{"formula": "a Si dangling bond (backed by three Si) near the interface of SiO2 on Si0.75Ge0.25(001) strained to Si", "case": "0.8 Å into the Si0.75Ge0.25 from interface 2, total charge +1, reaction: Si-F → bare Si + F in a nearby bond", "xc": "HISS", "remark": "one path at one site in one model; the products have a lower arrangement; not checked against measurements", "ΔEFS vs. neutral passivated site and a hole at the Si0.75Ge0.25 valence band maximum [eV]": 1.71}